PET-OMat-S (machine-learned potential) gives Sr2HfS4 (Pbam) an E_form of -1.9 eV per atom.
rVV10 gives monoclinic HfMo₃SSe₅Te₂ (Pm) an E_form of -0.6 eV per atom.
AM05 predicts that Na2TlPO4 (I-42m) has an E_form of -2.0 eV per atom.
RPA@r²SCAN gives CaInGeH (P3m1) an E_form of -0.3 eV per atom.
r²SCAN-L predicts that tetragonal NiRu₂ (I4/mmm) (remark: doubtful: it includes the strain energy of another functional's geometry) has an E_form of 0.1 eV per atom.
hybrid DFT (HSE06) gives orthorhombic Au₂BiCs₄Sb (Amm2) an E_form of -0.5 eV per atom.
DFT (PBEsol) gives tetragonal AuCs₅I₄ (I4/mmm) an E_form of -1.4 eV per atom.
DFT (r2SCAN) gives KRb2Sc3Te6 (Cm) an E_form of -1.5 eV per atom.
In experiments on LaAsO4 (P21/c), the formation enthalpy is -2.6894 eV/atom (298 K). WC predicts that tetragonal lanthanum orthoarsenate (LaAsO₄) (I4₁/amd) has an E_form of -2.3 eV per atom.
rVV10 gives trigonal Ga₃Ge₂O₁₄Pb₃Sb (P321) (remark: doubtful: it includes the strain energy of another functional's geometry) an E_form of -1.7 eV per atom.
MS-B86bl gives tetragonal BaIn₃Mg (I4mm) an E_form of -0.4 eV per atom.
hybrid DFT (HSE06) gives cubic O₆Ra₂TeZn (Fm3̄m) an E_form of -1.9 eV per atom.